Calculated properties

[B2GP-PLYP-D3(BJ)//ωB97X-D3(BJ)] the gas-phase dissociative ionization e⁻ + Te(SiMe3)F → Te(SiMe3)⁺ + F + 2 e⁻ (remark: not checked against measurements): thermochemical threshold energy at 0 K = 11.24 eV
[HSE06-D3(BJ) on r2SCAN+rVV10 geometries] antiparallel bilayer of GaSe-type AlS on H-MoTe2 midway between AbA BaaB and AbA CbbC stacking, bottom-up stacking notation, uppercase anions, strained into a commensurate 1×1 cell (remark: not checked against measurements; sensitive to the layer spacing, which this method didn't relax): energy relative to AbA BaaB stacking = 28.54 meV per unit cell